First-principles data

With HSE06+D3, we obtain for C6H7NTe3 [No. 11] (remark: doubtful) a directional harmonic mean hole mass ⟨1/mh*⟩⁻¹ of 0.724 mₑ.
With GGA-PBEsol, we obtain for Hf2ZrSiS8 [No. 111] (remark: without LO-TO splitting) a highest-frequency Γ mode without LO–TO splitting of 460 1/cm.
Calculations on HfNb2TiO8 [No. 10] with PBEsol+SOC yield an electronic density of states near the Fermi level (within about 0.4 eV) of 0.480 states/eV per atom, a max. atomic spin moment ms of 0.552 μB and a maximum magnitude of the site-projected orbital moment of 0.020 μB.
Calculations on silicon monoselenide (SiSe) [No. 225] with r2SCAN+rVV10 yield an E_form of 0.1 eV/atom.
Calculations on Sc2V3Fe [No. 194] with HSE yield an E_form of 0.3 eV/atom.
Calculations on MgAl2O4 [R3m] (-3.6% uniaxial strain along [11-20]) with HSEsol yield a theoretical direct band gap of 6.672 eV, an energy relative to the unstrained structure of 11.84 meV/atom and a σ (uniaxial, tension positive) of -11.60 GPa.
With LAK, we obtain for Ge2SnSSe2 [No. 5] (ordering with C2 symmetry, 56% of pairs unlike) (remark: doubtful) a directional harmonic mean hole mass ⟨1/mh*⟩⁻¹ of 0.137 mₑ.
With r²SCAN, we obtain for hafnium digermanide (HfGe2) [No. 63] (+3% axial strain along [100] at fixed cross-section) a mean nearest-neighbor separation of 2.695 Å, a shortest Hf nearest-neighbour distance of 2.789 Å and a longest Hf bond length in the first coordination shell of 3.165 Å.
With BEEF-vdW, we obtain for In2GaSb3 [No. 12] (C2/m ordered phase) an electronic density of states near the Fermi level (within about 0.4 eV) of 0.584 states/eV per atom.
Calculations on Co2NiAl [No. 123] with RPA@PBEsol (remark: doubtful: it includes the strain energy of another functional's geometry) yield an E_form of -0.2 eV/atom.
With PET-MAD-S 1.6 (machine-learned potential), we obtain for Pb4ZnSe5 [No. 166] an E_form of -0.6 eV/atom.
With GGA-PBEsol, we obtain for Al2PSb [No. 156] a bulk modulus B0 of 66 GPa.
With rVV10, we obtain for Sb4SeS2 [No. 166] a bulk modulus B0 of 40 GPa.
With GW (G0W0@PBEsol), we obtain for Mg2Ti2Ir2InAl [No. 115] ((001) biaxial strain, ε = +1%) a strong-absorption edge at α = 10 × 10⁴ cm⁻¹ of 1.695 eV, a 589 nm reflectivity of 56.73 %, a n at 589 nm of 6.176, an absorption index k at 589 nm of 2.365, a n at 193 nm of 1.499 and an absorption index k at 193 nm of 2.380.
Calculations on vanadium(V) oxyfluoride (VOF3) [No. 39] with HSE06+D3(BJ) yield a theoretical band-gap energy of 4.6 eV.
With SCAN, we obtain for Ba3GaO [No. 221] an electronic density of states near the Fermi level (within about 0.2 eV) of 0.929 states/eV per atom.
Calculations on B3Al5As3P5 [No. 160] with PET-MAD-S 1.6 (machine-learned potential) yield a C44 of 52.89 GPa, a Poisson's ratio (Voigt–Reuss–Hill average) of 0.236, an estimated Vickers hardness (empirical correlation) of 8.977 GPa, an isotropic aggregate VP of 7.374 km/s, an aggregate shear-wave velocity VS of 4.337 km/s and a Debye characteristic temperature from elastic data of 546.5 K.
With r²SCAN, we obtain for MgMnO2 [No. 11] (applied [100]–[010] shear of +1.5%) a theoretical band-gap energy of 2.3 eV.
With GGA-PBEsol, we obtain for CoAg2Cu [No. 123] an electronic density of states near the Fermi level (within about 0.2 eV) of 0.864 states/eV per atom, a Hill shear modulus of 49.33 GPa, an E_Hill of 133.1 GPa, a C11 of 234.0 GPa, a C12 of 91.53 GPa and a C13 of 125.7 GPa.
With optB88-vdW, we obtain for lithium triniobate (LiNb3O8) [No. 14] (remark: doubtful: it includes the strain energy of another functional's geometry) an E_form of -3.0 eV/atom.
Calculations on Ti2IrPtNi2Al2 [No. 115] with SOGGA yield an atomic volume of 13 Å³/atom.
With TM, we obtain for TiWCo4Ag2 [No. 115] an electronic density of states near the Fermi level (within about 0.2 eV) of 0.458 states/eV per atom.
With DD-RSH-CAM, we obtain for AgBGeSe4 [I-4] a strong-absorption edge at α = 10 × 10⁴ cm⁻¹ of 2.847 eV, a 589 nm reflectivity of 24.88 %, a n at 589 nm of 2.991, an absorption index k at 589 nm of 0.000, a n at 193 nm of 2.310 and an absorption index k at 193 nm of 1.747.
With HSE, we obtain for Cs2NaYbCl6 [No. 225] ((001) biaxial strain, ε = +2.4%) an electron effective mass m* of 0.39 mₑ.